With r2SCAN meta-GGA, we obtain for Ni2GeSi (P21) a unit-cell edge length a of 4.585 angstrom, a b lattice parameter of 4.524 angstrom, a cell length c of 4.612 angstrom, a ρ of 7.575 g/cm^3, a mean NN distance of 2.357 angstrom and a conventional unit cell angle β of 91.35 degrees.